{"formula": "Cu2CdGeSeS3", "sg": "P1", "xc": "DFT-PBEsol", "formation energy [eV per atom]": -0.39}
{"formula": "L21 PrAg2In", "xc": "SevenNet-l3i5 (machine-learned potential)", "remark": "not the ground state", "formation energy [eV per atom]": -0.37}
{"formula": "V2WO8", "sg": "P1", "case": "P1 order with 75% unlike pairs", "xc": "DFT-r2SCAN", "formation energy [eV per atom]": -2.40}
{"formula": "Ni5Sn2", "sg": "P4/mmm", "xc": "optB86b-vdW", "formation energy [eV per atom]": -0.12}
{"formula": "Li2AlGaTe4", "sg": "Pc", "xc": "DFT-HSE06", "formation energy [eV per atom]": -0.81}
{"formula": "PtTeSe", "sg": "P-3m1", "xc": "r²SCAN+D3(BJ)", "formation energy [eV per atom]": -0.40}
{"formula": "LaRuGe", "sg": "P4/nmm", "xc": "MS0", "remark": "doubtful: it includes the strain energy of another functional's geometry", "formation energy [eV per atom]": -0.75}
{"formula": "Ge4SSe2Te", "sg": "P2/m", "xc": "LAK", "remark": "doubtful: it includes the strain energy of another functional's geometry", "formation energy [eV per atom]": 0.07}